Simulation summary

| crystal | space group | case | theory | remark | result |
|---|---|---|---|---|---|
| 2H-VSe2 | P63/mmc | - | r2SCAN+rVV10 | - | maximum atomic magnetic moment μ_max 1.05 Bohr magnetons; J_s 0.00 T; E(lowest non-FM order) − E(FM) -2 meV per magnetic atom |
| (112̄0) Ta₃Se₄ surface | P6₃/m, hexagonal | - | DFT (r2SCAN) | - | surface energy γ 0.71 J/m^2 |
| (011̄) CuIn₃Se₅ surface | P1, triclinic | - | DFT (r2SCAN) | - | surface energy γ 0.44 J/m^2 |
| (312̄) BiTeO₄ surface | Cc, monoclinic | - | r2SCAN+rVV10 | may be polar | surface energy γ 0.96 J/m^2 |
| PbBi4S7 | Cm | (001) surface | r2SCAN+rVV10 | - | surface energy γ 0.30 J/m^2 |
| TaNiSi | Pnma | (112) surface, no spin | DFT (r2SCAN) | - | surface energy γ 2.53 J/m^2 |
| (010) zirconium monoboride surface | Cmcm, orthorhombic | - | DFT (r2SCAN) | - | r²SCAN adsorption energy E_ads of molecularly adsorbed NH₃ -1.00 eV |
| NaPd₂Se₃ | P3̄m1, trigonal | - | r2SCAN+rVV10 | - | formation energy from the elements -0.59 eV atom⁻¹ |
| NbTe3 | Cmcm | - | vdW-DF-cx | - | formation energy from the elements -0.40 eV atom⁻¹ |
| Mg2CdZnO4 | Pmn21 | - | DFT (r2SCAN) | - | self-trapping energy E_ST of a hole 0.265 eV; self-trapped hole (STH) level above E_v 0.99 eV |
| PbNi₇C₃₂O₃₂ | P1, triclinic | - | r2SCAN+rVV10 | - | volumetric mass density 2.13 g/cm3; energy relative to competing phases 461 meV per atom; cohesive energy 5.80 eV atom⁻¹ |
| Bi₁₆HfSn₁₅O₅₆ | R3̄, rhombohedral | - | DFT (r2SCAN) | - | volumetric mass density 8.43 g/cm3; energy relative to competing phases 15 meV per atom; cohesive energy 4.53 eV atom⁻¹ |